formula  symmetry  case  theory  remark  result
V5S8  C2/m  (11-1) surface, ending in S over S and V, from the bulk band edges  HSE  -  ionization potential 6.23 eV
MgSb$_{2}$Sr$_{2}$  Cmc2$_{1}$  Mg-on-Sr antisite defect (MgSr), site 4a at 0 0.03 0, in the growth that favours it most  r2SCAN+rVV10 with HSE06 band edges  -  formation energy with Fermi level at valence band top (charge 0) 0.85 eV; formation energy with Fermi level at valence band top (charge -1) 2.60 eV
Ca$_{3}$MgO$_{4}$  Cmmm  Al at the Mg position (AlMg)  HSE  further charges may be stable  transition level above valence band (+1/-1) 5.23 eV; transition level below conduction band (+1/-1) 0.38 eV
α-quartz O$_{2}$Si  -  C–N complex (CSi–NO)  HSE  the host may rearrange around C_Si–N_O(+1)  binding energy (positive if they attract) (C_Si(0) + N_O(+1) → C_Si–N_O(+1)) 1.68 eV